| compound | space group | functional | frequency of the lowest-lying optical mode [cm⁻¹] |
|---|---|---|---|
| In₂V₂O₇ (indium vanadium oxide) | Fd3̄m, no. 227 | r²SCAN+U | -89 |